First-principles data

When the MgSTe (Te fraction 0.125)/Zn0.3125Cd0.5625Mg0.125S interface, (001) orientation, at the in-plane lattice constant of Zn0.875Cd0.125Se is calculated with HSE06+SOC, the conduction band step from the first layer to the second layer is -0.978 eV, the valence band step from the second layer to the first layer is 0.164 eV, the theoretical energy gap of the first layer is 3.43 eV and the theoretical energy gap of the second layer is 2.61 eV. When P-6m2 NbN(10-12) on Fm-3m CaSe(100) is calculated with r²SCAN+rVV10 with HSE06 band edges (remark: this method failed a lab check: a barrier's change between two metals on one substrate), the n-type SBH is 0.945 eV and the p-type SBH is 1.90 eV. When Sc4CN3 (space group P4/mmm, #123) is calculated with r²SCAN, the shear modulus G is 134 GPa and the modulus of elasticity is 328 GPa. We ran r²SCAN+rVV10 on Im-3m Nb(110) on Fm-3m NaCl(100) and found that its shortest film–substrate distance is 2.80 Å and its interfacial dipole is 2.07 eV.